Relaxed structures from a DFT study of the aqueous oxidation of the Si-Sn bond of Si(OH)3-SnH3 (a cluster model of SiGeSn) by peracetic acid; 3 further explicit waters

They can include metastable forms and fragments. Learned potentials proposed many of the starting structures.

An intermediate (2 C, 16 H, 9 O, 1 Si and 1 Sn atoms, singlet), relaxed in B3LYP-D4 in a continuum of water:
29
pbc="F F F"
O 1.352 -1.629 -1.169
Si 1.568 -0.393 -0.037
O 0.956 -0.661 1.52
O 3.189 -0.916 0.301
Sn 2.24 2.043 -0.671
O -0.233 0.022 -0.581
O -0.69 1.173 0.135
C -1.539 1.939 -0.589
C -1.909 3.17 0.183
O -1.912 1.652 -1.706
O -1.396 -1.751 2.309
O -0.579 -3.569 -1.186
O -2.035 -1.737 -0.161
H 2.179 -2.106 -1.34
H 1.646 -0.945 2.139
H 3.742 -0.294 0.796
H 2.271 3.125 0.677
H 1.222 2.812 -1.834
H 3.836 2.137 -1.333
H -1.591 -2.566 -0.572
H -2.968 3.401 0.006
H -1.3 4.002 -0.207
H -1.71 3.057 1.256
H -1.894 -1.118 2.85
H -0.531 -1.308 2.103
H -0.799 -3.814 -2.098
H 0.168 -2.922 -1.255
H -1.92 -1.814 0.859
H -1.363 -0.99 -0.394

An intermediate (2 C, 16 H, 9 O, 1 Si and 1 Sn atoms, singlet), relaxed in B3LYP-D4 in a continuum of water:
29
pbc="F F F"
O -0.671 -0.942 -1.015
Si 0.111 0.075 0.065
O 1.627 0.601 -0.365
O 0.947 -1.463 0.757
Sn -0.878 0.636 2.411
O -0.782 1.563 -0.413
O -0.837 1.868 -1.861
C 0.111 2.726 -2.271
C -0.127 3.156 -3.688
O 1.032 3.099 -1.566
O -1.858 -3.401 -0.578
O 2.796 -0.894 2.541
O -0.623 -3.234 1.833
H -1.319 -0.496 -1.582
H 1.638 1.533 -0.653
H 0.35 -2.162 1.194
H -1.768 2.101 2.565
H 0.386 0.718 3.586
H -1.925 -0.626 2.949
H 3.546 -0.401 2.172
H 0.831 3.154 -4.226
H -0.509 4.19 -3.663
H -0.859 2.515 -4.196
H -1.407 -2.558 -0.817
H -1.475 -4.07 -1.165
H 2.35 -0.261 3.13
H 1.692 -1.264 1.407
H -1.214 -2.736 2.422
H -1.166 -3.428 1.026
